{"formula": "monoclinic Pb6 Se4 Sn1 Te3", "sg": "Cm, No. 8", "case": "neutral vacancy on the Se sublattice (VSe) (site 2 of 4), 42-atom host supercell", "xc": "SOGGA11-X", "remark": "doubtful", "calculated widest gap near the Fermi level [eV]": 1.598}
{"formula": "tetragonal N4 Nb1 Zr4", "sg": "I4/m, No. 87", "xc": "r2SCAN+D3(BJ)+SOC", "density of states within about 0.2 eV of the Fermi level [states/eV per atom]": 0.315}
{"formula": "HfTi2AlN", "sg": "Cmcm", "case": "(110) surface, 6.0 Å film", "xc": "r2SCAN+SOC", "remark": "doubtful: it includes the strain energy of another functional's geometry", "surface energy [J/m²]": 2.42}
{"formula": "cubic Au1 Ti1 Zn2", "sg": "F-43m, No. 216", "xc": "DFT-PBEsol", "remark": "without LO-TO splitting", "highest zone-center phonon [cm⁻¹]": 219}
{"formula": "cubic F6 Hf1 Mn1", "sg": "Fm-3m, No. 225", "case": "substitutional Ta on the Hf site (TaHf), 1 of 4 replaced", "xc": "r2SCAN-L", "remark": "doubtful: it includes the strain energy of another functional's geometry", "substitution energy [eV]": 4.66}
{"formula": "tetragonal Al4 Co3 Mn1", "sg": "P4/mmm, No. 123", "case": "(110) surface plane, 4.0 Å thick", "xc": "DFT-r2SCAN", "remark": "doubtful", "spin polarisation near the Fermi level [%]": -37.76}
{"formula": "delta-SrSiO3", "case": "substitutional Lu on the Sr site (LuSr) (site 3 of 3), 1 of 6 replaced", "xc": "SevenNet-l3i5 (machine-learned potential)", "substitution energy [eV]": 0.81}
{"formula": "α2-Ti3Al", "case": "(10-11) surface plane, 16.8 Å thick", "xc": "r2SCAN+D3(BJ)-ATM", "surface energy [J/m²]": 2.51}
{"formula": "famatinite-type Cu3SbSe4", "case": "substitutional vanadium on the Sb site, 1 of 4 replaced", "xc": "DFT-r2SCAN", "substitution energy [eV]": -1.45}
{"formula": "AgInS2", "sg": "R3m", "case": "neutral S vacancy (6-fold site), 28-atom cell, from the pure elements", "xc": "DFT-HSE06", "remark": "doubtful: it includes the strain energy of another functional's geometry", "formation energy [eV]": 1.96}
{"formula": "orthorhombic Ba2 Ca1 F6", "sg": "Immm, No. 71", "case": "(010) surface plane, 5.9 Å thick", "xc": "DFT-r2SCAN", "ionization energy [eV]": 8.24}
{"formula": "cubic Ni1 Pt1 Sc1 Sn1", "sg": "F-43m, No. 216", "case": "(110) surface plane, 4.5 Å thick", "xc": "SOGGA", "density of states within about 0.2 eV of the Fermi level [states/eV per atom]": 0.745}